Computed values

crystal, space group, system, theory, remark, net spin moment of the cell [μB], largest spin moment on one atom [μB]
trigonal cesium bismuth bromide, -, "substitutional sulfur on the bromine site (S_{Br}) (next to 2 Bi), 1 out of 18", DFT (r2SCAN), -, 1.001, 0.214
ramsdellite TiO2, Pnma, "Cu substituting for Ti, 1 in 8", r2SCAN+rVV10, -, 1, 0.471
Ca2LaTaO6, R-3, "neutral La-on-Ca antisite, 30-atom cell", r2SCAN+D3(BJ)-ATM, -, 1, 0.371
YGaF₆, Fm3̄m, "neutral gallium vacancy (V_{Ga}), supercell of 32 atoms", DFT-PBEsol, -, 3, 0.474
HfZr₃S₄Se₄, P3, "substitutional antimony on the sulfur site (Sb_{S}) (next to 1 Hf and 2 Zr), 1 out of 12", rVV10, doubtful, 0.241, 0.053
Al₄P₂AsSb, Amm2, "neutral aluminum-on-antimony antisite defect (Al_{Sb}), supercell of 32 atoms", PBEsol+D3(BJ), doubtful, 0.137, 0.016
Ba2LuTaO6, Fm-3m, "W substituting for Ta, 1 in 4", hybrid DFT (HSE06), -, 1, 0.724
KLi₆BiO₆, R3̄m, "neutral lithium vacancy (V_{Li}), supercell of 28 atoms", DFT (r2SCAN), -, 1, 0.148